Computed values

According to rev-vdW-DF2, the band of the twist of CH2 bonded to C and N (3 modes per cell) at the reacting site after the step Si-H* + Hf(NEtMe)4 → Si-Hf(NEtMe)3* + HNEtMe on 2×1-reconstructed (100) face of silicon with one hydrogen atom chemisorbed on every dimer atom (cell area 1.2 nm²) (remark: not checked against measurements; the product may have lower forms) has an infrared intensity (per cell, field normal to the surface) of 2.9 km/mol.
At the PBEsol level, the band of the skeletal bend at N bonded to two C and Mo (mixed with the skeletal bend at Mo bonded to three N and O; one mode per cell) at the reacting site after the step O-H* + Mo(NtBu)2(NMe2)2 → O-Mo(NtBu)2(NMe2)* + HNMe2 on (101)-oriented alpha-cristobalite SiO2 with 4.9 Q3 Si-OH surface sites per nm² (cell area 1.6 nm²) (remark: not checked against measurements; the product may have lower forms; rough, from few k-points) shows an infrared intensity (per cell, summed over both in-plane directions) of 1.0 km/mol.